Within BLYP, a (100)-oriented Zn4O3S surface (I-42m) (film thickness 9.6 Å) is found to have an electron affinity of 3.74 eV.

Within HSE12s, a (110)-oriented Fr3IrF6 surface (Fm-3m) (film thickness 6.8 Å) (remark: doubtful: the cells may differ in a second way, such as a distortion that only some of them made, so their differences needn't come from the stated change) is found to have an electron affinity of 1.48 eV.

A cadmium dopant on an indium site (site 2 of 5) in In5GaP3As3 (Pm) (sublattice concentration 1/10) was studied in DFT-r2SCAN, where its substitutional energy equals 0.94 eV.

PtSnS (Pca21) was studied in DFT-HSE06, where its lattice parameter a equals 6.134 Å, its unit-cell parameter b equals 6.143 Å, its c-axis length equals 6.110 Å, its D_calc equals 9.977 g/cm3, its mean nearest-neighbor separation equals 2.484 Å and its closest atom–atom distance equals 2.472 Å. In experiments on PtSnS (orthorhombic), the density is 10.06 g/cm³ (X-ray density).

Sn substituting for Bi in Na2YBiTe4 (P2/m) (1 in 4) was studied in SevenNet-l3i5 (machine-learned potential), where its substitutional energy equals 0.10 eV.

Within MACE-MPA-0 (machine-learned potential), Ag2Zn2TeO6 (C2/m) (remark: without LO-TO splitting) is found to have an ω_max(Γ) of 621 cm⁻¹.

Sr2ZnNBi (P21/m) was studied in HISS, where its CBM effective mass equals 0.12 m_0.

A tellurium dopant on a selenium site (site 2 of 2) in InSbSe (Cm) (sublattice concentration 1/12) was studied in GW (G0W0@r²SCAN), where its theoretical widest gap in the density of states around EF equals 1.727 eV and its theoretical energy gap between occupied and unoccupied states equals 1.727 eV.

Within DFT-PBEsol, a neutral Au vacancy in RbK3Au2Sb2 (Pm) (32-atom cell) is found to have an average nearest-neighbor outward relaxation at the defect site of -0.027 Å and a largest displacement magnitude among host-lattice atoms of 0.079 Å.

a (110)-oriented ZrTi2Mn surface (P4/mmm) (film thickness 4.2 Å) was studied in DFT-r2SCAN, where its vacuum work function equals 3.90 eV.

a (010)-oriented Hf2TiCrC4 surface (C2/m) (film thickness 6.3 Å) was studied in HSE12s, where its theoretical band gap equals 0.00 eV.

Within MACE-MPA-0 (machine-learned potential), a (110)-oriented CrRu2Zn surface (P4/mmm) (film thickness 4.1 Å) is found to have a surface formation energy of 1.95 J/m2.

Within DFT-r2SCAN, In4GaAsSb4 (Imm2) is found to have a lattice parameter a of 4.516 Å, a unit-cell parameter b of 4.516 Å, a c-axis length of 31.91 Å, a D_calc of 5.567 g/cm3, a mean nearest-neighbor separation of 2.740 Å and a closest atom–atom distance of 2.690 Å.

Mn2SnS6 (C2/m) was studied in r²SCAN+rVV10 (remark: doubtful), where its CBM effective mass equals 0.56 m_0.

Within rev-vdW-DF2, a sodium dopant on a hafnium site (4-fold site) in Hf3Ge2 (P4/mbm) (sublattice concentration 1/18) (remark: doubtful: it includes the strain energy of another functional's geometry) is found to have a substitutional energy of 2.19 eV.

a (101)-oriented Fe4Pt5Ni surface (P4/mmm) (film thickness 10.6 Å) was studied in PET-OMat-S (machine-learned potential), where its surface formation energy equals 2.12 J/m2.

Within DFT-PBEsol, Ga5AlN3As3 (P31m) is found to have a formation energy of -0.20 eV/atom.

hcp Al (P63/mmc) was studied in DFT-r2SCAN, where its DOS within ~0.4 eV of EF equals 0.381 states/eV per atom.

Within DFT-r2SCAN, a neutral tungsten-site vacancy in Nb4WC2N3 (P-6m2) (pure-element reservoirs, 40-atom supercell) is found to have a formation energy E_f of 3.37 eV.

Within r²SCAN+rVV10, V2Pd3 (I4/mmm) is found to have a DOS within ~0.4 eV of EF of 0.930 states/eV per atom.

Within DFT-PBEsol, CsInBiH (P3m1) is found to have a V/N of 32.3 Å³/atom.

Within DFT-HSE06, a (100)-oriented NaBaAgSnSe4 surface (I-4) (film thickness 14.8 Å) is found to have an electron affinity of 3.94 eV.

Within DFT-PBEsol, a palladium dopant on a germanium site in α-cristobalite GeO2 (sublattice concentration 1/8) is found to have a substitutional energy of 6.55 eV.

A two-dimensional crystal of NbSn2S6 (R-3) (2-layer) was studied in r²SCAN+D3(BJ), where its DOS within ~0.2 eV of EF equals 0.222 states/eV per atom.